Computed values

crystal; space group; system; method; remark; result
CuTaS3; Pnma; interstitial H; a hydrogen-like model (on r²SCAN's band mass); a hydrogen-like estimate; "EC − ED 0.07 eV; deepest defect level measured from the nearest band edge 0.07 eV"
ZnAs2O4; P42/mbc; Sc on Zn's site; r²SCAN, against HSE06's band edges; -; "EC − ED 1.03 eV; energy of the defect's acceptor level (E_VBM = 0) 3.46 eV; deepest defect level measured from the nearest band edge 1.03 eV"